At the optB88-vdW level, SrZrPI (space group R3m) (remark: doubtful: the average over energy may be far from the value at the Fermi level itself, and can even change the other way) shows an electronic density of states near the Fermi level (within about 0.4 eV) of 0.596 states/eV per atom.
At the DFT (r2SCAN) level, Ga substituting for Sn (10-fold site) in Pt2Sn3 (space group P63/mmc, hexagonal) (Ga doping level: 4.17%) (remark: doubtful: differences from other cells or methods may come from unequal k-meshes, smearings or other settings) shows an electronic density of states near the Fermi level (within about 0.4 eV) of 0.299 states/eV per atom.
At the DFT (r2SCAN) level, a neutral La vacancy in BaLaBi (space group I4/mmm) (30-atom cell) shows an electronic density of states near the Fermi level (within about 0.4 eV) of 0.975 states/eV per atom.
At the SOGGA11 level, Mo substituting for Ta in TaV5Rh2 (space group P-4m2) (1 in 4) shows an electronic density of states near the Fermi level (within about 0.4 eV) of 1.009 states/eV per atom.